DFT results

Formula, Functional, Remark, Computed insulator gap [eV]
interface between a-Si3N4 and InGaAs2, dielectric-dependent PBE0, a learned potential made the glass; this method failed its lab check, 4.655
interface between a-Si0.8Ba0.2O1.8 and 4H-SiC, dielectric-dependent PBE0, a learned potential made the glass, 7.852
interface between a-Y2O3 and Ge, dielectric-dependent PBE0, a learned potential made the glass; this method failed its lab check, 5.464
interface between a-La0.9Al0.1O1.5 and 3C-SiC, dielectric-dependent PBE0, a learned potential made the glass; this method failed its lab check, 5.279
interface between a-Ca0.7Si0.3O1.3 and 4H-SiC, dielectric-dependent PBE0, a learned potential made the glass, 6.336
interface between a-ScTaO4 and 4H-SiC, dielectric-dependent PBE0, a learned potential made the glass, 5.743
interface between a-Si0.8Ga0.2O1.38N0.35 and Ga2AsSb, dielectric-dependent PBE0, a learned potential made the glass; this method failed its lab check, 6.789
interface between a-Si0.8Ti0.2O2 and monolayer MoTe2, dielectric-dependent PBE0, a learned potential made the glass; this method failed its lab check, 7.758
interface between a-Nb2Ti2O9 and GaN, dielectric-dependent PBE0, a learned potential made the glass, 5.160
interface between a-Al2Mg2O5 and monolayer MoSe2, dielectric-dependent PBE0, a learned potential made the glass; this method failed its lab check, 6.593
interface between a-Ta0.8Y0.2O2.3 and GaN, dielectric-dependent PBE0, a learned potential made the glass, 5.568
interface between a-Al0.5Sm0.5O1.09N0.27 and Si, dielectric-dependent PBE0, a learned potential made the glass; this method failed its lab check; 4f levels left out, 4.665
interface between a-Nb0.6Si0.4O2.3 and Ge, dielectric-dependent PBE0, a learned potential made the glass; this method failed its lab check, 6.138
interface between a-AlLuO3 and Si, dielectric-dependent PBE0, a learned potential made the glass; this method failed its lab check, 6.397
interface between a-Hf0.8Ti0.2O2 and monolayer MoS2, dielectric-dependent PBE0, a learned potential made the glass; this method failed its lab check, 5.593
amorphous ZrO2 on Ge7Sn, dielectric-dependent PBE0, a learned potential made the glass; this method failed its lab check, 5.448
amorphous Hf0.6P0.4O2.2 on Si, dielectric-dependent PBE0, a learned potential made the glass; this method failed its lab check, 7.571
interface between a-Lu2O3 and Si, dielectric-dependent PBE0, a learned potential made the glass; this method failed its lab check, 5.494
interface between a-Ta0.8Ga0.2O2.3 and 4H-SiC, dielectric-dependent PBE0, a learned potential made the glass, 5.778
interface between a-Al0.7Sr0.3O1.35 and 4H-SiC, dielectric-dependent PBE0, a learned potential made the glass, 6.607
interface between a-Al0.5La0.5O1.29N0.14 and GaN, dielectric-dependent PBE0, a learned potential made the glass, 5.157
amorphous Nb2O5 on monolayer MoSe2, dielectric-dependent PBE0, a learned potential made the glass; this method failed its lab check, 5.268
interface between a-Lu0.7Ga0.3O1.09N0.27 and Si, dielectric-dependent PBE0, a learned potential made the glass; this method failed its lab check, 4.192
interface between a-SiO0.8N0.8 and InAs, dielectric-dependent PBE0, a learned potential made the glass; this method failed its lab check, 6.428
amorphous Nb0.6La0.4O2.1 on GaN, dielectric-dependent PBE0, a learned potential made the glass, 5.186
interface between a-AlO0.33N0.78 and monolayer MoS2, dielectric-dependent PBE0, a learned potential made the glass; this method failed its lab check, 4.364
interface between a-Ga2Zn2O5 and monolayer MoS2, dielectric-dependent PBE0, a learned potential made the glass; this method failed its lab check, 3.858
interface between a-Si0.9Sc0.1O1.95 and InAlAs2, dielectric-dependent PBE0, a learned potential made the glass; this method failed its lab check, 9.127
interface between a-BaO and InP, dielectric-dependent PBE0, a learned potential made the glass; this method failed its lab check, 3.696
interface between a-Sr0.7Nb0.3O1.45 and GaN, dielectric-dependent PBE0, a learned potential made the glass, 5.469
amorphous Si0.6Ge0.4O2 on GaN, dielectric-dependent PBE0, a learned potential made the glass, 8.542
interface between a-Ga2O3 and GaAs, dielectric-dependent PBE0, a learned potential made the glass; this method failed its lab check, 4.686